Calculations on Nb2V4O9 (space group P31) with r2SCAN yield a formation energy of -2.59 eV per atom.
Calculations on Ba11Fe6O8(AsO3)2(AsO4)6 (space group No. 5) with r2SCAN yield a largest atomic moment of 3.47 μB, a magnetisation of 0.00 T and a lead of parallel spins over the best other order of -378 meV per magnetic atom.
With r2SCAN, we obtain for BaHfTe2 (space group No. 148) a theoretical least direct gap of 0.48 eV.
With r2SCAN+rVV10, we obtain for SnMo2O5 (space group No. 2) a magnetic moment of 0.00 μB per atom.
With r2SCAN+U, we obtain for KSr2LaFe2Os2O12 (space group P4/mmm) a largest atomic moment of 3.85 μB, a magnetisation of 0.00 T and a lead of parallel spins over the best other order of -226 meV per magnetic atom.
Calculations on Ba2BeP2 (space group No. 72) with r2SCAN yield a density of 4.27 g/cm³, an energy above competing phases of -13 meV/atom and a cohesive energy of 3.99 eV/atom.
With r2SCAN+rVV10, we obtain for ScIn3Se6 (space group P3m1) a density of 5.33 g/cm³, an energy above competing phases of 12 meV/atom and a cohesive energy of 3.82 eV/atom.
Calculations on Al2VTe4 (space group No. 164) with r2SCAN+rVV10 yield a magnetic moment of 0.00 μB per atom.
With r2SCAN linear response, we obtain for CuTcO3 (space group No. 9) a magnon bandwidth by linear response of 154 meV, a Curie-Weiss temperature by linear response of -536 K, a magnon speed by linear response of 53.7 km/s and a mean-field Néel temperature by linear response of 533 K.
With r2SCAN with spin-orbit coupling in second variation, we obtain for Y4Co19Ir (space group No. 44) an orbital moment of the most magnetic atom in r2SCAN of 0.101 μB.
Calculations on ordered Ba1.5Sr0.5CuSe2 (space group No. 11) with r2SCAN yield a volume of 30.7 Å³ per atom.
Calculations on AgSbS2 (space group No. 91) with PBEsol yield a formation energy of -0.19 eV per atom. Measurements on AgSbS2 (phase not stated) find a formation enthalpy of -103 kJ/mol (298 K, EMF).
Calculations on LiSrCuO2 (space group No. 8) (without spin polarization) with r2SCAN yield a volume of 14.8 Å³ per atom.
With r2SCAN, we obtain for TiNb2MoAs4 (space group No. 6) a bulk modulus of 145 GPa.
With r2SCAN, we obtain for Cu2CrO5 (space group No. 15) a volume of 11.4 Å³ per atom.
With r2SCAN, we obtain for SrCO3 (space group No. 176) an electronic permittivity by r2SCAN of 2.27.